Compound; Space group; Functional; Remark; Energy of mixing ΔE_mix (reference states: Bi2Sb2S3Te3 and Sc2Sb2S3Te3, both in space group Pm) [meV/atom]
Bi1 S3 Sb2 Sc1 Te3; Pm, monoclinic; DFT-LDA; doubtful: it includes the strain energy of another functional's geometry; -5.209